{"compound": "Ca2Ir3O8", "space_group": "C2/m", "method": "r2SCAN", "ΔE_hull [meV/atom]": 55, "cohesive energy [eV/atom]": 5.34, "mass density [g/cm^3]": 7.71, "formation energy E_f calculated with spin–orbit coupling (SOC) [eV/atom]": -1.653, "cohesive energy per atom with spin-orbit coupling (SOC) [eV/atom]": 5.20}
{"compound": "potassium silver uranium chloride (KAgUCl6)", "space_group": "P-31c", "method": "r2SCAN+U", "Bader partial charge averaged over K sites [e]": 0.89, "Bader partial charge averaged over Ag sites [e]": 0.64, "Bader partial charge averaged over U sites [e]": 2.45, "Bader partial charge averaged over Cl sites [e]": -0.66}
{"compound": "bismuth ruthenium oxide (Bi3Ru3O11)", "space_group": "Pn-3", "method": "HSE06", "maximum magnitude of the atomic-sphere moment μ(Ru) [μB]": 1.30, "maximum magnitude of the atomic-sphere moment μ(O) [μB]": 0.12}
{"compound": "rubidium lutetium sulfide (Rb6LuS4)", "space_group": "P6_3mc", "method": "r2SCAN+rVV10", "formation enthalpy [eV/atom]": -1.43}
{"compound": "C19H13IN2O2", "space_group": "P21", "method": "r2SCAN+rVV10", "hole effective mass at 3 degrees from the crystallographic a direction [m_0]": 2.8, "hole effective mass at 3° from the normal to the ab plane [m_0]": 9.8}
{"compound": "CsBeVTe3", "space_group": "P21/m", "method": "r2SCAN+rVV10", "formation enthalpy [eV/atom]": -0.72}
{"compound": "intermetallic Sc2VPt9", "space_group": "P4/mmm", "method": "r2SCAN with spin–orbit coupling", "orbital moment μL of V for spins parallel to the c axis [μB]": 0.049, "orbital moment μL of V for spins parallel to the a axis [μB]": 0.027}
{"compound": "intermetallic Y5PtBi2", "space_group": "Pnma", "method": "r2SCAN+rVV10", "normalized volume derivative of the magnetic moment, (V/M)(dM/dV)": 1.62, "K [GPa]": 63.2}